Calculated properties

bare SnO₂(110) in the rutile structure, ordered monolayer of the carboxylic acid C7H6O2 (R-COOH → RCOO* + H*, R = phenyl, H* on a surface anion), 2-molecule cell, 3.11 molecules/nm²; rev-vdW-DF2 (remark: this kind of calculation missed its lab check; sensitive to the slab's thickness; such changes were mostly too negative); vacuum level shift ΔE_vac on coating, excluding band bending -2.22 eV
zinc-blende InP [F-43m], Ni on In's site, net spin 3 μB at charge 0 and 2 μB at charge -1; HISS (remark: this method missed its lab check); transition level ε(0/-) measured from the VBM 0.12 eV; transition level ε(0/-) measured down from the CBM 1.61 eV; vs experimental value: InP (F-43m): defect level above the valence band 0.48 eV (for Ni, first acceptor, isolated substitutional, DLTS), defect level above the valence band 0.48 eV (for Ni, first acceptor, substitutional, DLTS)
(1̄11) surface of monoclinic HfO₂, hydroxylated with 2.3 terminal and 2.3 bridging OH plus 2.3 H₂O per nm², reaction O-H* + SiCl4 → O-SiCl3* + HCl (first ligand exchange), A_cell = 1.31 nm²; RPBE//r²SCAN+rVV10 (remark: not checked against measurements; other bonds change too); final-state energy with the by-product desorbed, referenced to the isolated reactants 0.53 eV
reaction Ru(C2H5)Cp(CO)2* → Ru(C2H5)(CO)2* + (Cp)* on Ru(10-15) precovered with 8.9 NH per nm², slab cell with a surface area of 1.69 nm²; harmonic transition-state theory on optB88-vdW//rev-vdW-DF2 (remark: the same calculation in rev-vdW-DF2 missed its lab check on clean surfaces' barriers; the barrier may be too high, as the path starts above the reactants' lowest state; only an estimate, as no saddle converged; may be too fast, as any rise to the separated fragments isn't counted); log10 of the rate constant of the forward reaction in s⁻¹ at 200 °C -9.5; log10 of the rate constant of the forward reaction in s⁻¹ at 300 °C -5.1; log10 of the rate constant of the forward reaction in s⁻¹ at 400 °C -2.0; log10 of the probability of reaction per impinging gas molecule at 300 °C, provided the layer does not block it -11.7